First-principles data

With PBEsol, we obtain for neutral interstitial nitrogen in AuBe12 (space group I4/mmm, tetragonal) (52-atom simulation cell, Au-rich chemical potentials) an energy of formation of 0.4 eV.